Calculated properties

crystal & space group & case & method & E_vac − E_VBM [eV] \\
\hline
orthorhombic Rb2MoS4 (rubidium tetrathiomolybdate) & Pnma & (101) facet, outermost layer Rb, subsurface 2 S, S, Mo, Rb, RbS2 and S, from the bulk band edges & HSE06 & 5.48 \\